compound & space group & method & result \\
\hline
Sn2GeO4 & Cc & r2SCAN+rVV10 & E$_{form}$ -1.51 eV atom⁻¹ \\
Ca-Mo-Cu compound Ca$_{2}$MoCu & P2/m & DFT (r2SCAN) & V/N 27.4 Å3/atom \\
Sb2B9N9 & P321 & r2SCAN+rVV10 & V/N 12.3 Å3/atom \\
Mg$_{3}$SiPN$_{5}$ & P2$_{1}$2$_{1}$2$_{1}$ & r2SCAN+rVV10 & E$_{form}$ -1.25 eV atom⁻¹ \\